crystal & space group & case & method & density of states within about 0.2 eV of the Fermi level [states/eV per atom] \\
\hline
NbNi$_{2}$ & Fd$\bar{3}$m & +1.6% biaxial strain in the (001) plane, other dimensions held & WC & 1.737 \\
NbWCN & P3m1 & at 3 GPa & PBEsol & 0.451 \\